Task: estimate the rev-vdW-DF2 result for HCO on the Al/Co-terminated (110) surface of CoAl at an initial Al(CH3) coverage of 3.3 nm⁻² (0.91 nm² cell) (remark: this method missed its lab check on clean surfaces).
Answer: formation energy referenced to gas-phase CH4, H2O and H2 0.83 eV and shift in adsorption energy vs. the clean surface (positive if weaker) -0.02 eV

Task: estimate the HSE06 hybrid DFT result for the Zr_Hf–H_i complex in m-HfO2 (charge 0, spin 1/2, about C1 symmetry, nucleus: H with 1 O at 0.98 Å and 1 Zr at 2.34 Å, part of the defect, 2.34 Å from the atom with the most spin) (remark: this charge is never the stable one).
Answer: weakest principal component of the ¹H hyperfine interaction 4.15 MHz, intermediate-magnitude principal value of the ¹H hyperfine tensor 5.26 MHz and strongest principal component of the ¹H hyperfine interaction 14.9 MHz

Q: What does r2SCAN+rVV10 give for model 3 of an O vacancy near the interface of SiO2 on polar 4H-SiC faces (0.6 Å into the amorphous SiO2 from interface 1, the Si face, (0001), of 4H-SiC against SiO2, total charge 0, reaction: Si-Si + H2 → Si-H + H-Si) (remark: one path at one site in one model; not checked against measurements)?
A: The initial-state energy on the reaction path, measured from the bare neutral site and isolated H2 is -0.13 eV, the transition-state energy, ETS, with the bare neutral site and H2 in the gas phase as the energy zero is 2.49 eV and the final-state energy, EFS, with the bare neutral site and H2 in the gas phase as the energy zero is 1.22 eV.

Q: What does DFT-LDA give for cubic zinc-blende AlN with 25% of the cations substituted by Mg and 25% by Ge (stress-free, one quasi-random Al24Mg12Ge12N48 cell) (remark: not checked against measurements)?
A: The unit-cell edge length a is 4.431 Å.

Q: What does RPBE ΔSCF on r2SCAN+rVV10 geometries give for a surface Ir atom (bonded to 9 Ir, and to Cl and W of the adsorbate; 0.1 Å above the adsorbate-free surface's top heavy atom; one of 2 alike) beside the adsorbed product of the step WCl4* → WCl3* + Cl* (earlier: WCl5 dissociates at its bond to Cl) on bare Ir(111) surface (coverage 0.98 per nm²) (remark: its lab check passed, but had no case like this; the product may have lower forms)?
A: The binding energy of the Ir 4f7/2 photoemission line (zero at the Fermi level, calibrated using one measured line) is 60.52 eV and the Ir 4f7/2 relative binding energy (substrate line set to zero) is -0.29 eV.

Q: What does transition-state theory on rev-vdW-DF2//r2SCAN+rVV10 give for the reaction O-Zr(NMe2)3* + H2 → O-ZrH(NMe2)2* + HNMe2 (co-reactant's ligand exchange; following O-H* + Zr(NMe2)4 → O-Zr(NMe2)3* + HNMe2; the grafted Zr is bonded to one O and one OH of the surface) on hydroxylated α-cristobalite SiO2(101) (single silanols, 4.9 OH/nm²) (1.63 nm² cell) (remark: r2SCAN+rVV10 missed its lab check on barriers; the products lie above the transition state; the starting surface has a lower form)?
A: The decadic logarithm of the rate of passage over the barrier (s⁻¹ per empty site) starting from gas at 1 Torr and 100 °C is -8.1, the decadic logarithm of the rate of passage over the barrier (s⁻¹ per empty site) starting from gas at 1 Torr and 200 °C is -5.5, the decadic logarithm of the rate of passage over the barrier (s⁻¹ per empty site) starting from gas at 1 Torr and 300 °C is -3.9 and the decadic logarithm of the rate of passage over the barrier (s⁻¹ per empty site) starting from gas at 1 Torr and 400 °C is -2.7.

Task: estimate the HSE06 hybrid DFT result for the Mg_Al–N_O complex in α-Al2O3 (charge +1, spin 1/2, about C1 symmetry, nucleus: Mg with 5 O at 1.85 to 2.22 Å and 1 N at 2.15 Å, part of the defect, 2.15 Å from the atom with the most spin) (remark: the isotropic part lacks core polarization).
Answer: smallest-magnitude principal value of the ²⁵Mg hyperfine tensor 1.67 MHz, intermediate-magnitude principal value of the ²⁵Mg hyperfine tensor 2.98 MHz and magnesium-25 hyperfine interaction along the principal axis of strongest coupling 3.25 MHz

Q: What does r2SCAN+rVV10 give for diffusion of the pair of substitutional S and a vacancy on Al sites in bulk Al3Sc (remark: the same calculation in r2SCAN missed its lab check)?
A: The activation barrier for migration is 1.41 eV.

Q: What does r2SCAN meta-GGA give for R3m-phase InGaZnO4 doped on the Zn site at V/(V + Zn) = 11.1 at.% (1.4×10²¹ V atoms/cm³) (crystal with Ga and Zn in separate layers, periodic array of neutral dopants, at the undoped r2SCAN lattice, no spin-orbit coupling) (remark: the same calculation in HSE06 missed its lab check)?
A: The calculated ΔEg (undoped host, same electron density, jellium background) is -0.002 eV, the absorption-edge blueshift for the pristine host with as many added electrons and a uniform compensating background is 1.354 eV, the Drude effective mass of the pure host with as many conduction electrons on a homogeneous positive background is 0.465 mₑ and the unscreened ωp of the jellium-compensated pristine host at equal electron concentration is 2.01 eV.

Q: What does r2SCAN meta-GGA give for the recoil ejection of SiH2F from the surface of Si(110) surface capped with one H per outermost atom and then modified by adding HF at an areal density of 3.2 nm⁻² (kick along the outward normal to the group SiH2F as a whole, which has 1 Si-Si bond to the surface and whose Si lies 0.95 Å below the highest atom, 1.25 nm² cell at 0 K) (remark: Bader's method divides the host's own bonds unreliably)?
A: The net Bader charge of the kicked silicon atom prior to recoil is 2.02 e and the avg. Bader charge (bonded Si neighbors, pre-kick) is 0.65 e.

Q: What does r2SCAN on HSE06 geometries give for the Al_Hf–Al_Zr complex in ordered Hf0.5Zr0.5O2 in Pc (polar orthorhombic phase, Hf and Zr in alternate (001) planes, charge -1, spin 1/2, about C1 symmetry, nucleus: Zr with 7 O at 2.01 to 2.40 Å, 2.4 Å from the atom with the most spin) (remark: this charge is never the stable one; the isotropic part is numerically unsure by about 3 MHz; the isotropic part lacks core polarization; in a test radical the isotropic part was over 25% off the all-electron value)?
A: The isotropic component of the ⁹¹Zr hyperfine tensor is 4.97 MHz.

Q: What does r2SCAN with a full core hole give for an O atom (neighbours Ga at 1.98 Å (which has 4 O), In at 2.15 Å (5 O), In at 2.22 Å (5 O), In at 2.27 Å (5 O); 2.7 Å from the defect) at an O vacancy (charge 0; the missing O was bonded to 4 In; nearest metals In at 1.5 Å, In at 2.2 Å, In at 2.2 Å, In at 2.5 Å and In at 3.7 Å) in non-crystalline In-Ga oxide of metal composition In:Ga = 3:1 (1 eV broadening, energy scale calibrated to ZnO's measured peak) (remark: not checked against measurements; a learned potential made the glass)?
A: The O K-edge absorption cross section at the 1st of 2 peaks is 0.83 Mb and the cross section at the 2nd of 2 maxima in the O K-edge NEXAFS is 0.89 Mb.

Q: What does DFT (PBEsol) give for a two-dimensional NbOCl2 monolayer with the NbOI2-type lattice (at -1% biaxial strain, relaxed from a polar start) (remark: not checked against measurements)?
A: The lattice constant along the metal-oxygen chain axis is 3.830 Å, the lattice constant along the halogen-bridged axis is 6.584 Å, the out-of-plane distance Δz between the two surface atomic planes is 3.88 Å, the M–M bond alternation across the halogen bridges, long minus short is 0.766 Å, the in-plane 2D polarization is 102 pC/m and the metal-ion effective charge averaged over its polar off-centering is 10.6 e.

Task: estimate the HISS result for In on Hf's site near the interface of amorphous HfO2 on amorphous InGaZn4O7 (1.1 Å into the amorphous HfO2 from interface 2, at a site bonded to 6 O, Fermi level at the VBM of amorphous InGaZn4O7, against tetragonal In and hcp Hf) (remark: one site in one model; not converged with the cell's size; a hybrid's energy for a metal is a doubtful reference; not checked against measurements).
Answer: defect formation energy in charge state -1 9.56 eV

Q: What does one-shot HSE06 on r2SCAN+rVV10 orbitals and geometries give for a free-standing (111) film of 6 cation layers cut from polar orthorhombic (Pca21) ZrO2 (polar axis c, with 1 × (OH⁻ added on the positive face and H⁺ added on the negative face), doped with 1 Al for Zr and 1 interstitial H per 46 Å² cell, dopants in the middle layers) (remark: not checked against measurements)?
A: The solution energy (corundum and H2O consumed, monoclinic ZrO2 formed) is 1.059 eV per Al.

Task: estimate the r2SCAN+rVV10 result for an O atom (in C2H4O; bonded to C, and to Ti of the surface) of reacted MeCHO (turned into C2H5O2 (with OH from the slab, on Ti)) on TiO2(001) (anatase, hydroxylated, terminal OH at 4.7 nm⁻²) (coverage 0.78 per nm²) (remark: the real surface's full reconstruction is left out; other products may be lower).
Answer: internuclear distance of the oxygen-carbon bond 1.41 Å, oxygen–titanium bond distance to the surface 1.78 Å and height along the surface normal, measured from the adsorbate-free slab's topmost heavy atom 0.0 Å

Q: What does LAK ΔSCF on r2SCAN geometries give for an In atom (neighbours O at 2.14, 2.18, 2.20, 2.21, 2.27 and 2.27 Å; nearest metal Ga at 2.99 Å) in amorphous In-Ga-Zn oxide (In:Ga:Zn = 3:2:1) (defect-free, quenched sample 7) (remark: not checked against measurements; a learned potential made the glass)?
A: The XPS chemical shift ΔEb of the In 3d level relative to its mean in the defect-free film is -0.24 eV.

Q: What does r2SCAN-D4//ωB97X-D3(BJ) give for the gas-phase dissociative electron attachment e⁻ + La(NH2)(OiPr)2 → La(NH2)(OiPr)⁻ + OiPr (remark: not checked against measurements)?
A: The thermochemical onset at 0 K is 4.06 eV.

Q: What does TASK on r2SCAN geometries give for Br-doped In2O3 (Ia-3, 4.8×10²⁰ cm⁻³, 1.04% of O sites substituted) (periodic array of neutral dopants, at the undoped r2SCAN lattice, no spin-orbit coupling) (remark: not checked against measurements)?
A: The doped-to-undoped band velocity ratio at the Fermi surface, corrected for supercell band folding is 1, the Fermi-surface spectral weight of the unfolded band is 98 %, the fraction of the band's weight on bromine at the Fermi surface is 0.5 % and the host band weight on the substitution site before doping (at the Fermi surface) is 0.4 %.

Q: What does HSE06 hybrid DFT give for interstitial O in amorphous In-Ga-Zn oxide (In:Ga:Zn = 2:1:1) (at a site where it rests at charge 0 as a peroxide ion, with O bonded to Zn at 2.06 Å, In at 2.18 Å, In at 2.40 Å, and O bonded to In at 2.16 Å, In at 2.19 Å, Zn at 2.28 Å, Fermi level at the conduction band minimum, against ½O2) (remark: a learned potential made the glass; not checked against measurements, and a related check on crystals missed; one site in one model; a lower form exists)?
A: The formation energy in charge state -2 is -0.60 eV.

Q: What does HISS give for the point defect Be_Ga in β-Ga2O3 (on the Ga site with 4 O neighbours at a mean 1.84 Å, net spin 1 μB at charge 0 and 0 μB at charge -1) (remark: such values missed their lab check)?
A: The vertical photoluminescence energy for electron capture at charge 0 is 1.72 eV and the E_abs for electron photoemission to the conduction band from q = -1 (vertical) is 5.23 eV.

Q: What does r2SCAN+rVV10 give for the band of the Ge-O stretch of OH bonded to Ge (4 modes per cell) at the reacting site before the step O-H* + SiMe3(NMe2) → O-SiMe3* + HNMe2 on (2×1)-reconstructed Ge(100) surface with each dimer capped by one OH and one H and all OH on the same side of the row (1.3 nm² cell)?
A: The intensity-weighted harmonic frequency ΣI_iω_i/ΣI_i is 658 1/cm and the harmonic wavenumber after deuteration (H → D) is 644 1/cm.

Task: estimate the r2SCAN meta-GGA result for an O atom (bonded to 4 Zn; 2.88 Å from the defect) at interstitial H (charge -1; as H on metal; nearest metals Zn at 1.7 Å, Zn at 1.7 Å, Ga at 2.9 Å, Zn at 3.2 Å and Zn at 3.2 Å) in amorphous Ga-Zn oxide (Ga:Zn = 1:5) (remark: not checked against measurements; a learned potential made the glass; usually not the lowest form at this charge; without the cell's charged background, about 0.2 eV higher per unit of positive charge; with the core hole its sign may differ).
Answer: O 1s binding energy shift without final-state effects, relative to the O average in the defect-free film -0.30 eV and initial-state contribution to the O 1s binding energy shift, referenced to the same atom with no defect present -0.39 eV

Task: estimate the HISS result for an O vacancy near the interface between monoclinic ZrO2(001) and amorphous SiO2, ZrO2 on top (5.9 Å into the monoclinic ZrO2 from interface 2, at a site bonded to 3 Zr) (remark: one site in one model; the same calculation in HSE06 missed its lab check).
Answer: (+2/+1) charge transition level above the VBM of monoclinic ZrO2 4.37 eV, (+1/0) charge transition level above the VBM of monoclinic ZrO2 4.80 eV, (0/-1) charge transition level above the VBM of monoclinic ZrO2 5.81 eV and (-1/-2) charge transition level above the VBM of monoclinic ZrO2 6.02 eV

Q: What does HSE06-D3(BJ)//r2SCAN+rVV10 give for the reaction B(C2H5)3(g) + NH2* → NH(B(C2H5)2)* + C2H6(g) (exchange with a surface group; the two bonds swap partners) at a surface Al atom on otherwise H-covered AlN(0001) (H on three top atoms in four, a neighbouring Al bears H, 1.00 nm² cell) (remark: its k-points omit Γ, so the gap may be too wide; the surface rearranged as it relaxed)?
A: The calculated thin-slab Eg including surface states prior to reaction is 5.01 eV, the pre-reaction HOMO level of the slab relative to E_vac is -8.07 eV, the slab ε_LUMO referenced to the vacuum level (before reaction) is -3.06 eV, the calculated gap between the highest occupied and lowest unoccupied levels of the thin slab at the transition state (surface states included) is 3.64 eV, the calculated band gap of the thin slab after the reaction step (surface states included, any gas-phase product removed) is 4.73 eV and the slab HOMO energy vs. vacuum after reaction (any gas-phase product removed) is -7.63 eV.

Task: estimate the optB88-vdW//rev-vdW-DF2 result for OH adsorbed on Rh(211) precovered with 7.5 C per nm² (1.07 nm² cell) (remark: the same calculation in rev-vdW-DF2 missed its lab check on clean surfaces; the surface itself rearranges; the search may have missed a lower arrangement of the layer; may include a further rebuilding of the surface).
Answer: E_form using H2O gas and H2 gas as references -0.31 eV and shift in adsorption energy vs. the clean surface (positive if weaker) 0.31 eV

Task: estimate the rev-vdW-DF2 result for the reaction MoCl4* + SiCl3* → MoCl3* + SiCl4* on Mo/Si-terminated tetragonal MoSi2(110).
Answer: transition-state Mo–Cl bond length for the bond being broken 3.65 Å, Cl···Si distance in the TS geometry (bond making) 3.02 Å, magnitude of the imaginary frequency at the transition state in the rigid-slab approximation 87 1/cm, Q_ads^TS (Bader, net) -1.78 e and ZPE difference between transition state and initial state -0.02 eV

Q: What does r2SCAN meta-GGA give for an O atom (bonded to 2 In and 2 Zn; 3.09 Å from the defect) at interstitial H (charge -1; as a hydroxyl; nearest metals In at 2.3 Å, Zn at 2.5 Å, In at 2.5 Å, In at 2.7 Å and Zn at 3.0 Å) in a-InGaZnO (In:Ga:Zn = 5:1:3) (remark: such values missed their lab check; a learned potential made the glass; metals trap two of the electrons, and in HSE06 such forms are almost never as stable as charge +1; includes a lasting rearrangement of the glass)?
A: The ¹⁷O quadrupole coupling C_Q (eQV_zz/h) is -1.25 MHz and the EFG asymmetry parameter η is 0.41.

Q: What does PBEsol on HSE06 geometries give for the Mn_Ga–Zn_Ga complex in GaN (charge +1, spin 1, about Cs symmetry, nucleus: Ga with 4 N at 1.93 to 2.02 Å, 3.2 Å from the atom with the most spin, mean of 2 alike) (remark: the isotropic part lacks core polarization)?
A: The ⁶⁹Ga isotropic hyperfine coupling is 26.0 MHz and the b(⁶⁹Ga) (axial hf term, A∥ = a + 2b) is 2.48 MHz.

Task: estimate the HSE06 on r2SCAN+rVV10 geometries result for F dopant on the N sublattice at the (21-30)-plane 180° domain wall in wurtzite GaN (an IDB* with a kink every 2½ cells, whose step moves those kinks, charge +2, one defect per 87 Å² of wall) (remark: not checked against measurements).
Answer: energy barrier for moving the defect-free domain wall over the same wall area 1.137 eV

Q: What does DFT (PBEsol) give for vacancy-mediated Mg diffusion on the Sc sublattice in C-type Sc2O3 (path: the lowest for long-range travel, charge -4) (remark: the pair may not be bound; not checked against measurements)?
A: The migration energy ΔEm is 2.30 eV.

Q: What does optB86b-vdW on r2SCAN geometries give for the point defect Ta_Mo in Mo2C in Pbcn (remark: not checked against measurements)?
A: The dissolution energy of Ta with elemental bulk Ta and Mo as reference states is -0.78 eV.